VASP (PBEsol with hybrid band edges) predicts that Cu2O grown at 900 °C and anion share 1 with Na and In doping concentrations of 10^18.5 and 10^18.5 cm⁻³ has an acceptor level of 0.145 eV and a log10 of the compensating charge per cm³ of 19.36. Our DFT code (r2SCAN) predicts that CuGaSe2, doped with 10^19 cm⁻³ Zn, grown at 800 °C with anion share 1 and copper share 1 has an acceptor level of 0.0408 eV.